Computed values

Q: What does HSE06+D3(BJ) give for substitutional Na on the Ba site (NaBa) in BaSbSe2F (P21/c, monoclinic) (1-in-8 replacement) (remark: doubtful: it includes the strain energy of another functional's geometry)?
A: The energy of substitution is 4.77 eV.

Task: estimate the HSE06 result for the (010) surface of Ti5WGe2Si2 (Cmmm, orthorhombic) (6.5-Å-thick slab).
Answer: E_vac − E_F 3.92 eV

Task: estimate the PBEsol result for a neutral Al vacancy defect (VAl) in LaZn2Al2 (I4/mmm, tetragonal) (calculated in a cell of 25 atoms).
Answer: electronic DOS in a window of about ±0.4 eV centered on the Fermi energy 0.406 states/eV per atom

Task: estimate the HSE06 result for the (110) surface of MnFe3Ni2 (P4mm, tetragonal) (4.0-Å-thick slab).
Answer: total magnetic moment per atom 2.54 μB per atom

Q: What does HSE12s give for a neutral In vacancy defect (VIn) in Mg3Ni2In2 (R-3m, rhombohedral) (calculated in a cell of 28 atoms)?
A: The electronic DOS in a window of about ±0.4 eV centered on the Fermi energy is 0.293 states/eV per atom.

Task: estimate the LDA result for InGaP2 (Cm) (remark: doubtful: it includes the strain energy of another functional's geometry).
Answer: enthalpy of formation -0.29 eV per atom

Q: What does HISS give for the (110) surface of Sr2Sn3O8 (C2/m, monoclinic) (16.7-Å-thick slab)?
A: The theoretical electronic band gap is 4.45 eV.

Task: estimate the r2SCAN+SOC result for substitutional Nb on the Zr site (NbZr) in Zr4NiCu (I422, tetragonal) (1-in-16 replacement).
Answer: electronic DOS in a window of about ±0.4 eV centered on the Fermi energy 1.091 states/eV per atom

Task: estimate the r2SCAN result for a neutral La antisite on the Ir site (LaIr) in La8Ir3Te4Se (R-3m, rhombohedral) (calculated in a cell of 32 atoms).
Answer: electronic DOS in a window of about ±0.4 eV centered on the Fermi energy 0.713 states/eV per atom

Q: What does HSEsol give for neutral interstitial Mg (Mg_i) in Mg2YSnN (P4/mmm, tetragonal) (calculated in a cell of 30 atoms)?
A: The electronic DOS in a window of about ±0.4 eV centered on the Fermi energy is 0.185 states/eV per atom.

Q: What does r2SCAN give for a neutral Al antisite on the Ru site (AlRu) (next to 4 Al, 9 Cu and 1 Ru) in Ru2Cu7Al3 (P3m1, trigonal) (calculated in a cell of 36 atoms)?
A: The electronic DOS in a window of about ±0.4 eV centered on the Fermi energy is 0.413 states/eV per atom.

Q: What does r2SCAN give for substitutional Cd on the Zn site (CdZn) in Mg5Zn (Pmmm, orthorhombic) (1-in-12 replacement)?
A: The electronic DOS in a window of about ±0.4 eV centered on the Fermi energy is 0.365 states/eV per atom.

Task: estimate the r2SCAN result for the (001) surface of SrNi4P2 (P42/mnm, tetragonal) (3.5-Å-thick slab).
Answer: E_vac − E_F 3.06 eV

Q: What does SevenNet-0 (machine-learned potential) give for gupeiite (Fe3Si)?
A: The elastic constant C44 is 101.4 GPa, the Hill-averaged Poisson ratio is 0.375, the isotropic aggregate V_P is 6.041 km s⁻¹, the S-wave velocity of the polycrystalline material is 2.698 km s⁻¹ and the θ_D^el is 407.5 K.
Experiment gives it a C44 of 135 GPa (single crystal, 293 K, ultrasonic) and a Debye temperature of 437 K (calorimetric).

Task: estimate the GAM result for Mn substituting for Cu in delafossite CuGaO2 (R-3m) (25% Mn) (remark: doubtful: the moment doesn't fit the electron count, so bands are partly filled on this k-mesh).
Answer: total magnetic moment per cell 4.128 μ_B and largest atomic spin magnetic moment 4.044 μ_B

Task: estimate the BEEF-vdW result for a neutral Ta vacancy defect (VTa) in ZrTa2Ir9 (P4/mmm, tetragonal) (24-atom cell, μ_i = μ_i(pure element)).
Answer: E_f 5.33 eV